Relaxed structures from a DFT study of the etch step (*Ge)(*GeH)2Ge(OH) + H2O(g) + NH3(g) → (*GeH)2Ge(OH)2 + *GeH + NH3(g) (H2O breaking the Ge-Ge back bond, with NH3 as the proton's relay) on Ge(110), with one H on each top Ge atom

They can include metastable forms, forms that only their symmetry keeps from distorting, and reference structures, such as a clean host or a free molecule. Many lattices were held, and may come from another functional. Learned potentials proposed many of the starting structures, and made any amorphous part.

A slab (60 Ge, 29 H, 1 N and 2 O atoms), relaxed in r2SCAN+rVV10 with the first 24 atoms held:
92
Lattice="11.9997 0 0 0 11.3135 0 0 0 27.5" pbc="T T F"
H 2 0.518 6
H 6 0.518 6
H 10 0.518 6
H 0 3.724 6
H 4 3.724 6
H 8 3.724 6
H 2 6.175 6
H 6 6.175 6
H 10 6.175 6
H 0 9.381 6
H 4 9.381 6
H 8 9.381 6
Ge 2 1.414 7.253
Ge 6 1.414 7.253
Ge 10 1.414 7.253
Ge 0 2.828 7.253
Ge 4 2.828 7.253
Ge 8 2.828 7.253
Ge 2 7.071 7.253
Ge 6 7.071 7.253
Ge 10 7.071 7.253
Ge 0 8.485 7.253
Ge 4 8.485 7.253
Ge 8 8.485 7.253
Ge 2.01 -0.001 9.237
Ge 9.991 -0.001 9.236
Ge 4.002 4.237 9.246
Ge 7.996 4.238 9.245
Ge 0 4.251 9.233
Ge 2.004 5.659 9.238
Ge 5.999 5.651 9.233
Ge 9.995 5.659 9.237
Ge 0.001 9.911 9.229
Ge 4.008 9.898 9.232
Ge 7.991 9.9 9.232
Ge 5.999 0.009 9.258
Ge 2.011 1.418 11.228
Ge 9.989 1.42 11.226
Ge 0 2.808 11.205
Ge 4.032 2.804 11.232
Ge 7.967 2.804 11.232
Ge 1.998 7.085 11.226
Ge 5.998 7.076 11.218
Ge 9.999 7.084 11.224
Ge -0.001 8.502 11.225
Ge 4.005 8.502 11.239
Ge 7.991 8.501 11.237
Ge 6 1.344 11.32
Ge 0 4.185 13.21
Ge 4.006 4.238 13.215
Ge 7.991 4.237 13.215
Ge 1.983 5.618 13.182
Ge 10.016 5.614 13.179
Ge 5.999 5.664 13.221
Ge 0.001 9.933 13.215
Ge 4.103 9.986 13.189
Ge 7.898 9.987 13.184
Ge 2.039 11.303 13.209
Ge 9.963 11.302 13.205
Ge 6 0.25 13.544
Ge 1.96 7.038 15.147
Ge 10.044 7.034 15.141
Ge 8.083 8.446 15.072
Ge 3.921 8.451 15.085
Ge 2.032 1.39 15.208
Ge 9.966 1.388 15.203
Ge 11.998 2.76 15.204
Ge 6.001 7.168 15.155
Ge 0 8.473 15.16
Ge 3.812 3.068 15.355
Ge 8.182 3.061 15.352
H 5.977 10.958 15.853
H 3.187 4.147 16.289
H 8.804 4.14 16.29
H 10.018 6.204 16.447
H 3.775 9.248 16.43
H 8.231 9.241 16.42
H 2.047 0.493 16.474
H 9.953 0.486 16.466
Ge 5.996 2.899 16.505
H 11.996 3.675 16.455
H 1.979 6.208 16.452
H 6.004 6.351 16.479
H 11.989 9.323 16.456
N 6.013 10.593 16.831
H 6.869 10.03 16.91
H 5.183 10.007 16.969
H 6.063 5.065 17.423
H 6.021 0.141 17.457
O 5.982 1.62 17.826
O 6.016 4.167 17.781
H 6.07 2.103 18.657

A slab (60 Ge, 29 H, 1 N and 2 O atoms), relaxed in r2SCAN+rVV10 with the first 24 atoms held:
92
Lattice="11.9997 0 0 0 11.3135 0 0 0 27.5" pbc="T T F"
H 2 0.518 6
H 6 0.518 6
H 10 0.518 6
H 0 3.724 6
H 4 3.724 6
H 8 3.724 6
H 2 6.175 6
H 6 6.175 6
H 10 6.175 6
H 0 9.381 6
H 4 9.381 6
H 8 9.381 6
Ge 2 1.414 7.253
Ge 6 1.414 7.253
Ge 10 1.414 7.253
Ge 0 2.828 7.253
Ge 4 2.828 7.253
Ge 8 2.828 7.253
Ge 2 7.071 7.253
Ge 6 7.071 7.253
Ge 10 7.071 7.253
Ge 0 8.485 7.253
Ge 4 8.485 7.253
Ge 8 8.485 7.253
Ge 2 0.003 9.24
Ge 10 0.003 9.24
Ge 0 4.241 9.238
Ge 3.998 4.245 9.241
Ge 8.002 4.245 9.241
Ge 1.996 5.658 9.24
Ge 6 5.654 9.234
Ge 10.004 5.658 9.24
Ge 0 9.902 9.238
Ge 3.996 9.899 9.234
Ge 8.003 9.9 9.234
Ge 6 11.306 9.224
Ge 2.003 1.414 11.24
Ge 6.001 1.405 11.208
Ge 9.997 1.415 11.24
Ge 0.001 2.829 11.238
Ge 4.006 2.827 11.239
Ge 7.994 2.828 11.239
Ge 1.993 7.067 11.239
Ge 6 7.068 11.225
Ge 10.007 7.066 11.239
Ge 0.001 8.497 11.24
Ge 3.997 8.479 11.224
Ge 8.004 8.479 11.224
Ge 2.021 0.002 13.238
Ge 9.982 0.002 13.238
Ge 0.001 4.228 13.247
Ge 4.02 4.245 13.236
Ge 7.98 4.243 13.238
Ge 2.002 5.648 13.236
Ge 9.998 5.646 13.235
Ge 6.001 5.688 13.24
Ge 0.001 9.922 13.237
Ge 3.998 9.872 13.229
Ge 8.005 9.872 13.229
Ge 6.001 11.258 13.153
H 6.001 0.873 14.386
Ge 2.026 1.413 15.228
Ge 9.977 1.411 15.229
Ge 0.001 2.778 15.216
Ge 1.995 7.088 15.211
Ge 6 7.09 15.245
Ge 10.01 7.084 15.209
Ge 0.001 8.481 15.2
Ge 3.997 8.47 15.224
Ge 8.007 8.465 15.222
Ge 3.874 3.002 15.338
Ge 8.127 2.999 15.341
H 3.388 4.085 16.345
H 8.611 4.082 16.347
Ge 5.999 2.329 16.392
H 6 6.112 16.443
H 3.959 9.426 16.44
H 8.044 9.419 16.439
H 2.023 0.506 16.483
H 9.981 0.504 16.483
H 0 3.683 16.475
H 1.971 6.205 16.482
H 10.032 6.201 16.48
H 11.997 9.37 16.469
O 5.994 0.616 16.929
H 5.988 0.639 17.895
O 6.001 3.085 18.028
H 6.001 4.049 17.993
H 6.811 9.048 18.3
H 5.188 9.061 18.35
N 5.999 8.462 18.468
H 6.027 8.189 19.444

A slab (60 Ge, 29 H, 1 N and 2 O atoms), relaxed in r2SCAN+rVV10 with the first 24 atoms held:
92
Lattice="11.9997 0 0 0 11.3135 0 0 0 27.5" pbc="T T F"
H 2 0.518 6
H 6 0.518 6
H 10 0.518 6
H 0 3.724 6
H 4 3.724 6
H 8 3.724 6
H 2 6.175 6
H 6 6.175 6
H 10 6.175 6
H 0 9.381 6
H 4 9.381 6
H 8 9.381 6
Ge 2 1.414 7.253
Ge 6 1.414 7.253
Ge 10 1.414 7.253
Ge 0 2.828 7.253
Ge 4 2.828 7.253
Ge 8 2.828 7.253
Ge 2 7.071 7.253
Ge 6 7.071 7.253
Ge 10 7.071 7.253
Ge 0 8.485 7.253
Ge 4 8.485 7.253
Ge 8 8.485 7.253
Ge 2.001 0.001 9.239
Ge 9.999 0.001 9.238
Ge 3.997 4.244 9.237
Ge 7.995 4.242 9.239
Ge 11.996 4.243 9.236
Ge 1.997 5.656 9.236
Ge 5.997 5.657 9.24
Ge 9.996 5.655 9.237
Ge 0 9.902 9.236
Ge 4 9.899 9.236
Ge 8.001 9.9 9.236
Ge 6 11.312 9.235
Ge 2.001 1.413 11.236
Ge 5.997 1.408 11.232
Ge 9.997 1.411 11.234
Ge 4.001 2.831 11.234
Ge 7.996 2.828 11.237
Ge 11.998 2.826 11.23
Ge 1.998 7.068 11.23
Ge 6.001 7.066 11.241
Ge 10 7.066 11.233
Ge -0.001 8.486 11.231
Ge 4 8.484 11.234
Ge 8.001 8.485 11.231
Ge 10 -0.001 13.233
Ge 0 4.231 13.23
Ge 3.998 4.241 13.236
Ge 8 4.234 13.244
Ge 10.002 5.649 13.229
Ge 1.995 5.652 13.225
Ge 6.001 5.658 13.247
Ge 0 9.895 13.232
Ge 4 9.895 13.233
Ge 8.001 9.896 13.228
Ge 2.001 11.312 13.233
Ge 6 11.308 13.229
Ge 2.001 1.42 15.217
Ge 6.003 1.429 15.206
Ge 10.012 1.407 15.225
Ge 0.002 2.804 15.21
Ge 3.994 2.813 15.217
Ge 8.021 2.805 15.23
Ge 1.995 7.071 15.206
Ge 6.001 7.099 15.223
Ge 10.001 7.075 15.206
Ge 0 8.464 15.21
Ge 3.985 8.471 15.214
Ge 8.013 8.476 15.209
H 1.997 0.513 16.473
H 10.017 0.498 16.475
H 0.002 3.713 16.466
H 3.989 3.719 16.476
H 8.021 3.713 16.488
H 1.988 6.158 16.459
H 6.005 6.196 16.488
H 10.003 6.169 16.466
H 0 9.364 16.471
H 3.945 9.382 16.466
H 8.055 9.39 16.458
O 5.933 0.334 16.631
H 6.712 0.455 17.222
H 5.745 9.776 17.832
O 7.963 0.172 18.443
H 6.552 8.46 18.377
N 6.209 9.377 18.647
H 7.438 10.687 18.721
H 7.986 0.754 19.207
H 5.499 9.234 19.357

A slab (60 Ge, 29 H, 1 N and 2 O atoms), relaxed in r2SCAN+rVV10 with the first 24 atoms held:
92
Lattice="11.9997 0 0 0 11.3135 0 0 0 27.5" pbc="T T F"
H 2 0.518 6
H 6 0.518 6
H 10 0.518 6
H 0 3.724 6
H 4 3.724 6
H 8 3.724 6
H 2 6.175 6
H 6 6.175 6
H 10 6.175 6
H 0 9.381 6
H 4 9.381 6
H 8 9.381 6
Ge 2 1.414 7.253
Ge 6 1.414 7.253
Ge 10 1.414 7.253
Ge 0 2.828 7.253
Ge 4 2.828 7.253
Ge 8 2.828 7.253
Ge 2 7.071 7.253
Ge 6 7.071 7.253
Ge 10 7.071 7.253
Ge 0 8.485 7.253
Ge 4 8.485 7.253
Ge 8 8.485 7.253
Ge 2 0 9.238
Ge 10 0 9.235
Ge 3.997 4.247 9.235
Ge 7.997 4.244 9.238
Ge 11.996 4.245 9.236
Ge 1.996 5.658 9.238
Ge 5.999 5.657 9.239
Ge 9.996 5.657 9.239
Ge -0.001 9.9 9.236
Ge 4.001 9.9 9.234
Ge 8.003 9.897 9.24
Ge 6.002 11.31 9.234
Ge 1.999 1.414 11.233
Ge 6.001 1.415 11.224
Ge 10.003 1.411 11.23
Ge 0 2.832 11.232
Ge 3.999 2.831 11.231
Ge 8.002 2.828 11.233
Ge 1.995 7.07 11.236
Ge 6.004 7.065 11.239
Ge 10 7.062 11.24
Ge 4 8.48 11.227
Ge 8.004 8.485 11.24
Ge 11.995 8.488 11.234
Ge 1.995 0.004 13.233
Ge 10.001 0.029 13.242
Ge 0.002 4.22 13.249
Ge 3.998 4.244 13.232
Ge 8.003 4.22 13.25
Ge 6.008 5.648 13.238
Ge 10.005 5.641 13.237
Ge 1.993 5.655 13.234
Ge 3.997 9.903 13.217
Ge 8.013 9.907 13.234
Ge 11.99 9.906 13.23
Ge 6.004 11.308 13.215
Ge 1.992 1.422 15.22
Ge 6.002 1.449 15.179
Ge -0.001 2.814 15.249
Ge 3.983 2.82 15.216
Ge 1.997 7.086 15.215
Ge 6.01 7.086 15.212
Ge 10.005 7.075 15.21
Ge 4.004 8.467 15.19
Ge 8.012 8.473 15.211
Ge 11.997 8.474 15.209
Ge 10.013 1.418 15.255
Ge 8.02 2.808 15.255
H 10.026 0.415 16.425
H 2.013 0.504 16.469
H 0.035 3.746 16.478
H 3.994 3.723 16.476
H 7.972 3.736 16.489
H 2.008 6.188 16.478
H 5.994 6.192 16.477
H 10.007 6.175 16.473
H 4.007 9.384 16.453
H 8.013 9.368 16.477
H 11.994 9.373 16.472
H 5.381 11.02 16.634
O 6.063 0.391 16.665
H 7.531 0.323 18.051
O 10.13 2.413 18.184
H 9.453 1.738 18.443
H 8.829 10.818 18.616
N 8.29 0.357 18.733
H 9.974 3.164 18.764
H 7.866 0.308 19.653

A slab (60 Ge, 29 H, 1 N and 2 O atoms), relaxed in r2SCAN+rVV10 with the first 24 atoms held:
92
Lattice="11.9997 0 0 0 11.3135 0 0 0 27.5" pbc="T T F"
H 2 0.518 6
H 6 0.518 6
H 10 0.518 6
H 0 3.724 6
H 4 3.724 6
H 8 3.724 6
H 2 6.175 6
H 6 6.175 6
H 10 6.175 6
H 0 9.381 6
H 4 9.381 6
H 8 9.381 6
Ge 2 1.414 7.253
Ge 6 1.414 7.253
Ge 10 1.414 7.253
Ge 0 2.828 7.253
Ge 4 2.828 7.253
Ge 8 2.828 7.253
Ge 2 7.071 7.253
Ge 6 7.071 7.253
Ge 10 7.071 7.253
Ge 0 8.485 7.253
Ge 4 8.485 7.253
Ge 8 8.485 7.253
Ge 1.999 -0.001 9.238
Ge 10 0.001 9.237
Ge 3.999 4.246 9.236
Ge 7.998 4.245 9.237
Ge 11.998 4.245 9.236
Ge 1.997 5.658 9.238
Ge 6 5.658 9.239
Ge 9.999 5.657 9.237
Ge 3.999 9.899 9.235
Ge 8.002 9.899 9.238
Ge 11.998 9.9 9.238
Ge 6 11.31 9.233
Ge 1.998 1.413 11.233
Ge 6 1.415 11.223
Ge 10.002 1.411 11.232
Ge -0.001 2.831 11.231
Ge 3.998 2.83 11.231
Ge 8.003 2.828 11.231
Ge 1.994 7.068 11.236
Ge 6.006 7.066 11.239
Ge 10.001 7.061 11.239
Ge 3.999 8.479 11.228
Ge 8.006 8.486 11.238
Ge 11.995 8.489 11.238
Ge 1.995 0.004 13.233
Ge 10.003 0.032 13.249
Ge 0.003 4.216 13.248
Ge 3.998 4.243 13.231
Ge 8.001 4.219 13.246
Ge 6.006 5.649 13.237
Ge 10.004 5.638 13.233
Ge 1.992 5.653 13.234
Ge 3.997 9.903 13.215
Ge 8.017 9.905 13.235
Ge 11.991 9.906 13.235
Ge 6.006 11.302 13.209
Ge 1.994 1.423 15.219
Ge 6.002 1.441 15.171
Ge 3.987 2.817 15.214
Ge 1.997 7.085 15.214
Ge 6.011 7.088 15.21
Ge 10.004 7.073 15.207
Ge 4.004 8.467 15.189
Ge 8.013 8.474 15.213
Ge 11.997 8.473 15.211
Ge 10.012 1.422 15.268
Ge 0 2.815 15.252
Ge 8.014 2.806 15.251
H 10.017 0.419 16.439
H 2.017 0.503 16.467
H 4.003 3.717 16.475
H 7.948 3.739 16.481
H 0.045 3.752 16.477
H 2.01 6.189 16.477
H 5.996 6.193 16.476
H 10.007 6.172 16.469
H 4.007 9.384 16.451
H 8.019 9.366 16.481
H 11.989 9.367 16.478
H 5.375 11.019 16.633
O 6.063 0.384 16.658
H 7.48 0.413 18.083
O 10.09 2.517 18.151
H 9.394 1.864 18.42
H 9.777 3.367 18.472
H 8.769 10.969 18.745
N 8.227 0.513 18.773
H 7.788 0.55 19.686

A slab (60 Ge, 29 H, 1 N and 2 O atoms), relaxed in r2SCAN+rVV10 with the first 24 atoms held:
92
Lattice="11.9997 0 0 0 11.3135 0 0 0 27.5" pbc="T T F"
H 2 0.518 6
H 6 0.518 6
H 10 0.518 6
H 0 3.724 6
H 4 3.724 6
H 8 3.724 6
H 2 6.175 6
H 6 6.175 6
H 10 6.175 6
H 0 9.381 6
H 4 9.381 6
H 8 9.381 6
Ge 2 1.414 7.253
Ge 6 1.414 7.253
Ge 10 1.414 7.253
Ge 0 2.828 7.253
Ge 4 2.828 7.253
Ge 8 2.828 7.253
Ge 2 7.071 7.253
Ge 6 7.071 7.253
Ge 10 7.071 7.253
Ge 0 8.485 7.253
Ge 4 8.485 7.253
Ge 8 8.485 7.253
Ge 2 0.001 9.238
Ge 9.999 0.001 9.238
Ge 0 4.244 9.235
Ge 4 4.244 9.237
Ge 7.999 4.245 9.236
Ge 2 5.657 9.237
Ge 5.999 5.657 9.239
Ge 10 5.657 9.236
Ge 0 9.902 9.236
Ge 3.998 9.899 9.238
Ge 7.999 9.901 9.235
Ge 5.998 11.311 9.234
Ge 2.001 1.411 11.236
Ge 6.001 1.409 11.23
Ge 10 1.412 11.235
Ge 0.001 2.828 11.229
Ge 4.002 2.829 11.234
Ge 7.999 2.829 11.232
Ge 2.001 7.066 11.234
Ge 5.998 7.067 11.237
Ge 10.001 7.067 11.232
Ge 0.001 8.485 11.23
Ge 3.999 8.487 11.236
Ge 8 8.484 11.23
Ge 2.001 0.001 13.236
Ge 0.002 4.235 13.23
Ge 4.003 4.236 13.239
Ge 8.001 4.238 13.234
Ge 2 5.652 13.23
Ge 6.001 5.657 13.24
Ge 10.003 5.652 13.227
Ge 0.002 9.894 13.233
Ge 4.001 9.898 13.237
Ge 8.001 9.895 13.229
Ge 6.002 11.308 13.224
Ge 10.001 11.31 13.231
Ge 1.991 1.414 15.223
Ge 5.998 1.423 15.201
Ge 10.002 1.422 15.211
Ge 0 2.807 15.209
Ge 3.985 2.805 15.222
Ge 8.005 2.809 15.215
Ge 2.005 7.08 15.207
Ge 6.001 7.088 15.22
Ge 10.002 7.075 15.205
Ge 0.002 8.463 15.21
Ge 3.999 8.476 15.219
Ge 8.008 8.469 15.207
H 1.987 0.506 16.474
H 10.012 0.512 16.464
H 3.993 3.716 16.477
H 8.012 3.717 16.473
H 11.994 3.716 16.464
H 2 6.17 16.463
H 6.003 6.175 16.475
H 10.002 6.169 16.462
H 3.978 9.376 16.478
H 8.041 9.381 16.459
H 11.998 9.365 16.47
O 6.046 0.309 16.613
H 5.301 0.479 17.236
H 6.469 10.003 18.079
O 4.133 0.324 18.564
H 5.69 8.698 18.684
N 5.995 9.641 18.905
H 4.705 10.896 18.9
H 4.16 1.004 19.243
H 6.684 9.564 19.645

A slab (60 Ge, 26 H and 2 O atoms), relaxed in r2SCAN+rVV10 with the first 24 atoms held:
88
Lattice="11.9997 0 0 0 11.3135 0 0 0 27.5" pbc="T T F"
H 2 0.518 6
H 6 0.518 6
H 10 0.518 6
H 0 3.724 6
H 4 3.724 6
H 8 3.724 6
H 2 6.175 6
H 6 6.175 6
H 10 6.175 6
H 0 9.381 6
H 4 9.381 6
H 8 9.381 6
Ge 2 1.414 7.253
Ge 6 1.414 7.253
Ge 10 1.414 7.253
Ge 0 2.828 7.253
Ge 4 2.828 7.253
Ge 8 2.828 7.253
Ge 2 7.071 7.253
Ge 6 7.071 7.253
Ge 10 7.071 7.253
Ge 0 8.485 7.253
Ge 4 8.485 7.253
Ge 8 8.485 7.253
Ge 1.999 0.002 9.24
Ge 10.002 0.002 9.239
Ge 3.997 4.245 9.242
Ge 8.002 4.244 9.243
Ge 11.998 4.241 9.238
Ge 1.995 5.658 9.239
Ge 5.999 5.653 9.235
Ge 10.003 5.658 9.239
Ge 0.001 9.901 9.237
Ge 3.996 9.898 9.235
Ge 8.005 9.898 9.236
Ge 6 11.303 9.222
Ge 2.001 1.413 11.238
Ge 6.001 1.415 11.196
Ge 10.001 1.413 11.238
Ge 0.001 2.833 11.24
Ge 4.001 2.828 11.24
Ge 8.002 2.827 11.241
Ge 1.991 7.063 11.24
Ge 6 7.064 11.229
Ge 10.01 7.063 11.241
Ge 0.001 8.498 11.242
Ge 3.995 8.474 11.225
Ge 8.006 8.472 11.224
Ge 6.001 11.249 13.127
Ge 2.015 0.009 13.241
Ge 9.986 0.01 13.241
Ge 4.012 4.23 13.249
Ge 7.993 4.23 13.249
Ge 2.005 5.648 13.24
Ge 10 5.647 13.24
Ge 6.002 5.655 13.228
Ge 0.001 9.92 13.241
Ge 3.989 9.874 13.226
Ge 8.013 9.874 13.224
Ge 0.004 4.226 13.255
H 6.002 0.875 14.358
Ge 2.029 1.409 15.239
Ge 9.976 1.413 15.238
Ge 0.004 2.774 15.225
Ge 1.992 7.087 15.217
Ge 6 7.079 15.208
Ge 10.011 7.087 15.217
Ge 0.002 8.484 15.209
Ge 3.998 8.466 15.221
Ge 8.003 8.463 15.216
Ge 3.885 2.992 15.358
Ge 8.121 2.997 15.361
H 6.077 0.003 16.289
H 3.381 4.081 16.348
Ge 6.003 2.316 16.438
H 8.625 4.085 16.351
H 2.019 0.488 16.481
H 9.983 0.491 16.48
H 0.003 3.684 16.478
H 1.976 6.204 16.487
H 6.001 6.159 16.461
H 10.027 6.205 16.487
H 0.003 9.379 16.473
H 4.018 9.391 16.463
H 7.983 9.39 16.458
O 6.008 0.631 17.016
O 5.996 3.085 18.049
H 5.951 4.046 17.986

A slab (60 Ge, 26 H and 2 O atoms), relaxed in r2SCAN+rVV10 with the first 24 atoms held:
88
Lattice="11.9997 0 0 0 11.3135 0 0 0 27.5" pbc="T T F"
H 2 0.518 6
H 6 0.518 6
H 10 0.518 6
H 0 3.724 6
H 4 3.724 6
H 8 3.724 6
H 2 6.175 6
H 6 6.175 6
H 10 6.175 6
H 0 9.381 6
H 4 9.381 6
H 8 9.381 6
Ge 2 1.414 7.253
Ge 6 1.414 7.253
Ge 10 1.414 7.253
Ge 0 2.828 7.253
Ge 4 2.828 7.253
Ge 8 2.828 7.253
Ge 2 7.071 7.253
Ge 6 7.071 7.253
Ge 10 7.071 7.253
Ge 0 8.485 7.253
Ge 4 8.485 7.253
Ge 8 8.485 7.253
Ge 2.001 0.001 9.24
Ge 10.002 0.001 9.24
Ge 3.995 4.246 9.242
Ge 8 4.245 9.243
Ge 11.997 4.243 9.238
Ge 1.995 5.66 9.24
Ge 5.998 5.656 9.238
Ge 9.999 5.66 9.24
Ge 0.002 9.899 9.239
Ge 3.997 9.896 9.237
Ge 8.007 9.896 9.239
Ge 6.002 11.3 9.211
Ge 2.003 1.413 11.238
Ge 6 1.406 11.181
Ge 10 1.414 11.237
Ge 0.001 2.831 11.237
Ge 4.005 2.826 11.238
Ge 7.996 2.824 11.239
Ge 1.997 7.064 11.242
Ge 6.001 7.067 11.234
Ge 10.005 7.064 11.243
Ge 0.002 8.493 11.242
Ge 3.998 8.482 11.237
Ge 8.004 8.483 11.24
Ge 6 11.271 13.127
Ge 2.014 0.006 13.239
Ge 9.989 0.007 13.239
Ge 0.002 4.228 13.248
Ge 4.016 4.228 13.25
Ge 2.006 5.645 13.241
Ge 9.997 5.643 13.24
Ge 6.002 5.662 13.239
Ge 0.002 9.915 13.24
Ge 3.997 9.887 13.241
Ge 8.005 9.89 13.243
Ge 7.986 4.226 13.251
H 5.999 0.969 14.288
Ge 2.018 1.408 15.236
Ge 9.985 1.41 15.236
Ge 0.002 2.783 15.221
Ge 2.001 7.088 15.213
Ge 6.003 7.089 15.22
Ge 10.005 7.087 15.211
Ge 0.003 8.476 15.206
Ge 4.002 8.475 15.231
Ge 8.005 8.475 15.231
Ge 3.89 2.969 15.35
Ge 8.113 2.97 15.353
Ge 6.001 2.156 16.337
H 3.454 4.045 16.386
H 8.547 4.047 16.388
H 2.005 0.492 16.484
H 9.995 0.494 16.483
H 0.002 3.691 16.476
H 1.98 6.2 16.481
H 6.003 6.163 16.468
H 10.027 6.199 16.48
H 0.003 9.371 16.47
H 3.993 9.381 16.484
H 8.012 9.379 16.485
O 6 0.384 16.618
H 5.999 0.252 17.576
O 6.001 2.65 18.069
H 6.003 3.606 18.189

A slab (60 Ge, 26 H and 2 O atoms), relaxed in r2SCAN+rVV10 with the first 24 atoms held:
88
Lattice="11.9997 0 0 0 11.3135 0 0 0 27.5" pbc="T T F"
H 2 0.518 6
H 6 0.518 6
H 10 0.518 6
H 0 3.724 6
H 4 3.724 6
H 8 3.724 6
H 2 6.175 6
H 6 6.175 6
H 10 6.175 6
H 0 9.381 6
H 4 9.381 6
H 8 9.381 6
Ge 2 1.414 7.253
Ge 6 1.414 7.253
Ge 10 1.414 7.253
Ge 0 2.828 7.253
Ge 4 2.828 7.253
Ge 8 2.828 7.253
Ge 2 7.071 7.253
Ge 6 7.071 7.253
Ge 10 7.071 7.253
Ge 0 8.485 7.253
Ge 4 8.485 7.253
Ge 8 8.485 7.253
Ge 1.999 0.003 9.24
Ge 10.001 0.002 9.239
Ge -0.001 4.242 9.238
Ge 3.996 4.245 9.242
Ge 8.001 4.245 9.242
Ge 1.996 5.659 9.239
Ge 5.998 5.654 9.236
Ge 10.003 5.658 9.24
Ge 0.001 9.901 9.237
Ge 3.995 9.897 9.236
Ge 8.004 9.898 9.235
Ge 5.999 11.303 9.218
Ge 2.001 1.414 11.239
Ge 5.998 1.41 11.191
Ge 9.999 1.415 11.236
Ge 0 2.833 11.24
Ge 4.002 2.827 11.24
Ge 7.995 2.826 11.239
Ge 1.993 7.062 11.242
Ge 5.996 7.063 11.231
Ge 10.008 7.063 11.241
Ge 0.002 8.496 11.241
Ge 3.994 8.478 11.231
Ge 8.002 8.472 11.222
Ge 5.997 11.263 13.129
Ge 2.016 0.006 13.239
Ge 9.986 0.002 13.232
Ge 7.985 4.233 13.244
Ge 2.004 5.645 13.242
Ge 9.997 5.647 13.242
Ge 5.997 5.664 13.238
Ge 0.003 9.916 13.24
Ge 3.993 9.878 13.235
Ge 8.003 9.882 13.215
Ge 0 4.226 13.253
Ge 4.013 4.228 13.251
H 6.01 0.897 14.342
Ge 2.03 1.405 15.236
Ge 9.978 1.409 15.225
Ge 0.006 2.772 15.223
Ge 1.997 7.086 15.216
Ge 5.992 7.08 15.225
Ge 10.004 7.091 15.215
Ge 0.002 8.479 15.207
Ge 3.997 8.473 15.229
Ge 7.993 8.466 15.203
Ge 3.881 2.992 15.361
Ge 8.128 2.999 15.353
Ge 6.007 2.295 16.387
H 3.391 4.075 16.359
H 8.609 4.07 16.367
H 2.013 0.487 16.481
H 9.972 0.49 16.475
H 11.995 3.677 16.481
H 1.973 6.201 16.485
H 6.007 6.162 16.472
H 10.015 6.21 16.487
H 0.002 9.375 16.47
H 4 9.39 16.474
H 7.995 9.394 16.451
H 6.702 0.074 16.691
O 5.89 0.564 16.864
O 6.043 3.138 17.972
H 5.81 2.513 18.669

A slab (60 Ge, 26 H and 2 O atoms), relaxed in r2SCAN+rVV10 with the first 24 atoms held:
88
Lattice="11.9997 0 0 0 11.3135 0 0 0 27.5" pbc="T T F"
H 2 0.518 6
H 6 0.518 6
H 10 0.518 6
H 0 3.724 6
H 4 3.724 6
H 8 3.724 6
H 2 6.175 6
H 6 6.175 6
H 10 6.175 6
H 0 9.381 6
H 4 9.381 6
H 8 9.381 6
Ge 2 1.414 7.253
Ge 6 1.414 7.253
Ge 10 1.414 7.253
Ge 0 2.828 7.253
Ge 4 2.828 7.253
Ge 8 2.828 7.253
Ge 2 7.071 7.253
Ge 6 7.071 7.253
Ge 10 7.071 7.253
Ge 0 8.485 7.253
Ge 4 8.485 7.253
Ge 8 8.485 7.253
Ge 2 0.002 9.24
Ge 10.002 0.001 9.239
Ge 3.996 4.244 9.243
Ge 8 4.244 9.243
Ge 11.998 4.244 9.238
Ge 1.997 5.659 9.24
Ge 5.999 5.654 9.237
Ge 10 5.659 9.24
Ge 0.001 9.9 9.238
Ge 3.995 9.895 9.239
Ge 8.006 9.896 9.237
Ge 6 11.3 9.214
Ge 2.003 1.415 11.239
Ge 6.001 1.404 11.187
Ge 10.001 1.414 11.237
Ge 0.002 2.833 11.239
Ge 4.006 2.825 11.24
Ge 7.997 2.823 11.239
Ge 1.994 7.064 11.243
Ge 6 7.066 11.234
Ge 10.004 7.064 11.242
Ge -0.001 8.494 11.242
Ge 3.996 8.48 11.238
Ge 8.003 8.481 11.236
Ge 6.001 11.269 13.133
Ge 2.015 0.006 13.239
Ge 9.989 0.007 13.238
Ge 7.988 4.228 13.247
Ge 2.008 5.645 13.241
Ge 9.999 5.645 13.241
Ge 6.003 5.661 13.238
Ge 0.002 9.916 13.24
Ge 3.998 9.887 13.24
Ge 8.006 9.887 13.24
Ge 0.003 4.23 13.25
Ge 4.017 4.228 13.25
H 5.999 0.95 14.309
Ge 2.018 1.41 15.234
Ge 9.983 1.413 15.233
Ge 0.002 2.783 15.221
Ge 2.004 7.089 15.213
Ge 6.004 7.089 15.219
Ge 10.007 7.089 15.213
Ge 0.005 8.477 15.206
Ge 4.004 8.477 15.23
Ge 8.006 8.476 15.23
Ge 3.884 2.976 15.353
Ge 8.115 2.977 15.351
Ge 6 2.191 16.351
H 3.438 4.055 16.382
H 8.56 4.056 16.38
H 2.007 0.496 16.484
H 9.992 0.498 16.482
H 0.003 3.688 16.478
H 1.979 6.203 16.482
H 6.003 6.164 16.469
H 10.03 6.202 16.483
H 0.005 9.372 16.47
H 3.999 9.384 16.482
H 8.008 9.384 16.481
O 5.998 0.425 16.666
H 6.008 0.311 17.625
O 6.005 2.726 18.071
H 6.027 3.684 18.168
